First-principles data

Within DD-PBE0, (O₂)_i in low-density a-InGaZnO₄ (ρ = 5.53 g cm⁻³) (site: beside a void, form at q = 0: triplet O₂, metal bonds: none on either O) (remark: a learned potential made the glass; not checked against measurements, and a related check on crystals missed; one site in one model; includes a lasting rearrangement of the glass) is found to have a transition level below conduction band (0/-1) of 0.94 eV and a transition level below conduction band (-1/-2) of 1.07 eV.
Within HSE06 (relaxed in HSE06), interstitial H in amorphous In-Zn-O with an In/Zn atomic ratio of 1/1 (162-atom cell, configuration 3) (remark: a learned potential made the glass; not checked against measurements; the RPA puts such levels lower in energy) is found to have a transition level below conduction band (+1/-1, between each charge's most stable site, counting only the hydride at -1) of -1.27 eV and a transition level below conduction band (+1/-1, between each charge's most stable site) of -1.02 eV.
Within HSE, the N_O defect in a-In-Ga-Zn-O with a cation ratio of In:Ga:Zn = 1:1:2 (O site originally coordinated by two Ga at 1.79 and 1.85 Å and one Zn at 1.94 Å) (remark: a learned potential made the glass; not checked against measurements, and a related check on crystals missed; a single hole may be bound too weakly; one site in one model) is found to have a transition level below conduction band (+1/0) of 0.66 eV, a transition level below conduction band (0/-1) of 1.12 eV, a transition level above valence band (+1/0) of 1.85 eV and a transition level above valence band (0/-1) of 1.38 eV.
Within r²SCAN, V_O in amorphous In-Zn-O (In:Zn = 2:1 at. ratio) (per-site values, averaged) (remark: a learned potential made the glass; not checked against measurements; the RPA puts such levels lower in energy; leaves out sites that trap nothing, so probably too deep for the whole film; some of its traps are shallow in r2SCAN, and may ionise in a larger cell) is found to have a transition level below conduction band (+2/0) of -0.70 eV, a transition level below conduction band (+2/0, after any downhill hop at each charge) of -0.79 eV and a transition level below conduction band (+2/0, with both charges kept at one site) of -0.53 eV.
Within DD-PBE0, N-doped amorphous In-Ga-O (one N_O, In:Ga = 2:1) (on O site, pre-defect bond distances to Ga/In/In = 1.83/2.11/2.19 Å) (remark: a learned potential made the glass; not checked against measurements, and a related check on crystals missed; a single hole may be bound too weakly; one site in one model) is found to have a transition level below conduction band (+1/0) of 1.27 eV, a transition level below conduction band (0/-1) of 0.68 eV, a transition level above valence band (+1/0) of 2.03 eV and a transition level above valence band (0/-1) of 2.62 eV.
Within DD-PBE0, the F_O defect in a-In-Ga-Zn-O with a cation ratio of In:Ga:Zn = 3:1:1 (O site, first coordination shell in the undefected structure: 3 In at 2.03, 2.06, 2.09 Å) (remark: a learned potential made the glass; not checked against measurements; one site in one model; includes a lasting rearrangement of the glass) is found to have a transition level below conduction band (+1/-1) of -0.94 eV.
Cl-doped amorphous In-Zn-O (one Cl_O, In:Zn = 5:1) (per-site values, averaged) was studied in HSE (remark: a learned potential made the glass; not checked against measurements; some sites trap no further electrons; some of its traps are shallow in r2SCAN, and may ionise in a larger cell), where its transition level below conduction band (+1/-1) equals -1.51 eV.
Within r²SCAN, interstitial O in amorphous In-Ga-Zn oxide (In:Ga:Zn = 1:4:1) (at a site where it rests at charge 0 as a peroxide ion, with O bonded to In at 2.19 Å, In at 2.19 Å, and O bonded to Ga at 1.87 Å, In at 2.27 Å) (remark: a learned potential made the glass; not checked against measurements, and a related check on crystals missed; a single hole may be bound too weakly; one site in one model; includes a lasting rearrangement of the glass; a lower form of another sort isn't counted) is found to have a transition level below conduction band (0/-1) of 0.95 eV, a transition level below conduction band (-1/-2) of 1.50 eV, a transition level above valence band (0/-1) of 0.73 eV and a transition level above valence band (-1/-2) of 0.18 eV.
Within DD-PBE0, interstitial O in amorphous In-Ga-Zn-O with an In:Ga:Zn atomic ratio of 4:1:1 (peroxide-type site, coordination in charge state 0: O_a (Zn 2.04 Å, In 2.20 Å, In 2.46 Å), O_b (In 2.10 Å, In 2.35 Å)) (remark: a learned potential made the glass; not checked against measurements, and a related check on crystals missed; a single hole may be bound too weakly; one site in one model) is found to have a transition level below conduction band (0/-1) of 0.62 eV, a transition level below conduction band (-1/-2) of 1.54 eV, a transition level above valence band (0/-1) of 2.26 eV and a transition level above valence band (-1/-2) of 1.33 eV.
Cl on O's site in amorphous In-Ga-Zn oxide (In:Ga:Zn = 1:1:4) (at an O site originally bonded to Zn at 1.94 Å, Zn at 1.99 Å, Zn at 2.01 Å, Zn at 2.02 Å) was studied in r²SCAN (remark: a learned potential made the glass; not checked against measurements; one site in one model; may include the glass's own relaxation; in a larger cell the conduction band may take its electrons), where its transition level below conduction band (+1/-1) equals -1.10 eV.
Within DD-PBE0, the N_O defect in a-In-Ga-Zn-O with a cation ratio of In:Ga:Zn = 1:3:2 (O site, original bond lengths Ga–O 1.85 Å, In–O 2.06 and 2.12 Å, Zn–O 2.47 Å) (remark: a learned potential made the glass; not checked against measurements, and a related check on crystals missed; a single hole may be bound too weakly; one site in one model) is found to have a transition level below conduction band (+1/0) of 2.29 eV, a transition level below conduction band (0/-1) of 1.47 eV, a transition level above valence band (+1/0) of 1.78 eV and a transition level above valence band (0/-1) of 2.61 eV.
Within DD-PBE0, N-doped amorphous In-Zn-O (one N_O, In:Zn = 1:3) (O site originally coordinated by three Zn at 1.95, 1.99 and 2.04 Å and one In at 2.08 Å) (remark: a learned potential made the glass; not checked against measurements, and a related check on crystals missed; one site in one model; may include the glass's own relaxation) is found to have a transition level below conduction band (+1/-1) of 0.83 eV and a transition level above valence band (+1/-1) of 1.96 eV.
Within r²SCAN, N on O's site in amorphous In-Zn oxide (In:Zn = 1:2) (at an O site originally bonded to Zn at 2.02 Å, Zn at 2.04 Å, In at 2.09 Å, In at 2.16 Å) (remark: a learned potential made the glass; not checked against measurements, and a related check on crystals missed; the RPA puts such levels lower in energy; one site in one model; in a larger cell the conduction band may take its electrons) is found to have a transition level below conduction band (+1/-1) of 0.28 eV.
oxygen interstitial (O_i) in amorphous In₂O₃ (at a site where it rests at charge 0 as a peroxide ion, with O bonded to In at 2.24 Å, In at 2.37 Å, In at 2.47 Å, and O bonded to In at 2.28 Å, In at 2.29 Å, In at 2.31 Å) was studied in r²SCAN (remark: a learned potential made the glass; not checked against measurements, and a related check on crystals missed; the RPA puts such levels lower in energy; one site in one model), where its transition level below conduction band (0/-2) equals 0.31 eV.
V_O in amorphous Ga-Zn-O (Ga:Zn = 5:1 at. ratio) (per-site values, averaged) was studied in HSE06 (relaxed in HSE06) (remark: a learned potential made the glass; not checked against measurements; the RPA puts such levels lower in energy), where its transition level below conduction band (+2/0) equals 0.53 eV, its transition level below conduction band (+2/0, after any downhill hop at each charge) equals 0.45 eV and its transition level below conduction band (+2/0, with both charges kept at one site) equals 0.71 eV.
Within DD-PBE0, oxygen interstitial (O_i) in amorphous Ga₂O₃ (where at net charge 0 the defect is a peroxide dumbbell, its two O ends bound to Ga at 1.86/2.16 Å and 1.90/2.16 Å respectively) (remark: a learned potential made the glass; not checked against measurements, and a related check on crystals missed; a single hole may be bound too weakly; one site in one model) is found to have a transition level below conduction band (0/-1) of 1.10 eV, a transition level below conduction band (-1/-2) of 2.50 eV, a transition level above valence band (0/-1) of 3.87 eV and a transition level above valence band (-1/-2) of 2.47 eV.
the F_O defect in a-In-Ga-Zn-O with a cation ratio of In:Ga:Zn = 2:3:1 (site: O, original bond lengths: O–Ga 1.87 and 2.04 Å, O–In 2.26 and 2.41 Å) was studied in HSE (remark: a learned potential made the glass; not checked against measurements; one site in one model; may include the glass's own relaxation), where its transition level below conduction band (+1/-1) equals -0.85 eV.
the N_O defect in a-In-Ga-Zn-O with a cation ratio of In:Ga:Zn = 5:1:6 (O site originally coordinated by two Zn at 1.90 and 1.93 Å and one In at 2.09 Å) was studied in HISS (remark: a learned potential made the glass; not checked against measurements, and a related check on crystals missed; one site in one model), where its transition level below conduction band (+1/-1) equals 1.07 eV and its transition level above valence band (+1/-1) equals 2.03 eV.
Within HSE, Cl-doped amorphous In-Ga-O (one Cl_O, In:Ga = 1:2) (O site originally coordinated by two Ga at 1.84 and 1.88 Å and one In at 2.17 Å) (remark: a learned potential made the glass; not checked against measurements; one site in one model; includes a lasting rearrangement of the glass) is found to have a transition level below conduction band (+1/-1) of -0.61 eV.
h-BN (monolayer, freestanding) with C_B and an adjacent H adatom was studied in HSE (remark: the same atoms are lower as another defect; one charge is never the lowest in HSE06 (negative U); the conduction band edge is a weakly bound state; such values missed their lab check), where its transition level below conduction band (+2/+1) equals 6.10 eV.
the F_O defect in a-In-Ga-Zn-O with a cation ratio of In:Ga:Zn = 3:2:1 (per-site values, averaged) was studied in HSE (remark: a learned potential made the glass; not checked against measurements; some of its traps are shallow in r2SCAN, and may ionise in a larger cell), where its transition level below conduction band (+1/-1) equals -0.86 eV.
interstitial H in amorphous In-Ga-Zn-O with an In:Ga:Zn atomic ratio of 2:1:3 (mean value over samples) was studied in r²SCAN (remark: a learned potential made the glass; not checked against measurements; the RPA puts such levels lower in energy; some of its traps are shallow in r2SCAN, and may ionise in a larger cell), where its transition level below conduction band (+1/-1, between each charge's most stable site) equals -0.89 eV.
Within HSE, a self-trapped hole center in the peroxide configuration (q = +2) in amorphous In-Ga-Zn oxide (4:2:3 cation ratio) (located within a few Å of an O atom contributing to the VBM, whose bonds were originally 1.83 Å to Ga and 1.89 and 1.92 Å to Zn) (remark: a learned potential made the glass; not checked against measurements, and a related check on crystals missed; one site in one model) is found to have a transition level below conduction band (+2/0) of 1.39 eV and a transition level above valence band (+2/0) of 0.75 eV.
interstitial O in amorphous Ga-Zn-O with an Ga/Zn atomic ratio of 1/2 (at a site where it rests at charge 0 as a peroxide ion, with O bonded to Zn at 1.97 Å, Zn at 2.04 Å, Zn at 2.20 Å, and O bonded to Zn at 2.01 Å, Ga at 2.20 Å, Zn at 2.50 Å) was studied in HISS (remark: a learned potential made the glass; not checked against measurements, and a related check on crystals missed; a single hole may be bound too weakly; one site in one model; includes a lasting rearrangement of the glass), where its transition level below conduction band (-1/-2) equals 1.38 eV and its transition level above valence band (-1/-2) equals 2.33 eV.
the F_O defect in a-In-Ga-Zn-O with a cation ratio of In:Ga:Zn = 2:1:1 (O site originally coordinated by two Ga at 1.83 and 1.88 Å and one In at 2.12 Å) was studied in HSE (remark: a learned potential made the glass; not checked against measurements; one site in one model), where its transition level below conduction band (+1/-1) equals -0.87 eV.
Within HSE, the N_O defect in a-In-Ga-Zn-O with a cation ratio of In:Ga:Zn = 2:2:1 (on O site, pre-defect bond distances to Ga/In/In = 1.79/2.10/2.12 Å) (remark: a learned potential made the glass; not checked against measurements, and a related check on crystals missed; a single hole may be bound too weakly; one site in one model) is found to have a transition level below conduction band (+1/0) of 1.71 eV, a transition level below conduction band (0/-1) of 0.51 eV, a transition level above valence band (+1/0) of 1.02 eV and a transition level above valence band (0/-1) of 2.22 eV.
interstitial O in amorphous In-Ga-O with an In/Ga atomic ratio of 3/1 (site with a peroxide configuration at q = 0, O–Ga and O–In bonds of 1.96 and 2.20 Å on one O and 1.88 and 2.56 Å on the other, respectively) was studied in DD-PBE0 (remark: a learned potential made the glass; not checked against measurements, and a related check on crystals missed; one site in one model), where its transition level below conduction band (0/-2) equals 0.99 eV and its transition level above valence band (0/-2) equals 2.02 eV.
Within HSE, a self-trapped hole center in the peroxide configuration (q = +2) in amorphous In-Ga-Zn oxide (2:1:2 cation ratio) (on atoms within a few Å of an O site at the top of the valence band, originally bonded to Ga at 1.90 Å, Zn at 1.94 Å, Zn at 2.04 Å, In at 2.11 Å) (remark: a learned potential made the glass; not checked against measurements, and a related check on crystals missed; one site in one model; includes a lasting rearrangement of the glass) is found to have a transition level below conduction band (+2/0) of 1.61 eV and a transition level above valence band (+2/0) of 0.79 eV.
Within HISS, interstitial O in amorphous In-Ga-Zn-O with an In:Ga:Zn atomic ratio of 1:3:6 (site that at defect charge 0 hosts a peroxo group, with three O–Zn bonds of 1.92, 1.95 and 2.24 Å from one O and two of 1.98 and 2.10 Å from the other) (remark: a learned potential made the glass; not checked against measurements, and a related check on crystals missed; one site in one model; includes a lasting rearrangement of the glass) is found to have a transition level below conduction band (0/-2) of 1.40 eV and a transition level above valence band (0/-2) of 2.37 eV.
Within HISS, the N_O defect in a-In-Ga-Zn-O with a cation ratio of In:Ga:Zn = 5:1:3 (site: O, original bond lengths: O–Zn 1.90 and 2.10 Å, O–In 2.11 and 2.15 Å) (remark: a learned potential made the glass; not checked against measurements, and a related check on crystals missed; a single hole may be bound too weakly; one site in one model) is found to have a transition level below conduction band (+1/0) of 1.07 eV, a transition level below conduction band (0/-1) of 0.94 eV, a transition level above valence band (+1/0) of 2.00 eV and a transition level above valence band (0/-1) of 2.13 eV.
interstitial H in amorphous Ga-Zn-O with an Ga/Zn atomic ratio of 2/1 (168-atom cell, configuration 7) was studied in HISS (remark: a learned potential made the glass; not checked against measurements), where its transition level below conduction band (+1/-1, between each charge's most stable site, counting only the hydride at -1) equals 0.09 eV and its transition level below conduction band (+1/-1, between each charge's most stable site) equals 0.09 eV.